When the (1 0 1) surface of Rh₂CuAl₃ (P4/mmm) (11.2 Å thin film) is calculated with HISS, the density of states within about 0.2 eV of the Fermi level is 0.257 states/eV per atom.

We ran PBEsol on the (110) surface of SrSbS2I (P21/m) (12.6 Å film) (remark: doubtful: the cells may differ in a second way, such as a distortion that only some of them made, so their differences needn't come from the stated change) and found that its calculated smallest direct gap is 1.951 eV.

We ran PBEsol+DMFT on Pt at the Pd position in MgPdNiO₄ (Imma) (1/4 substitution) and found that its largest lasting moment of a d shell in the paramagnet is 1.859 μB and its largest instantaneous moment of a d shell is 1.897 μB.

We ran rVV10 on SnPt2O6 (C2/m) and found that its hole mass (harmonic mean over directions) is 2.089 m_e, its shear modulus (Hill average) is 49.67 GPa, its Young's modulus (Hill average) is 124.5 GPa and its Poisson's ratio (Hill average) is 0.254.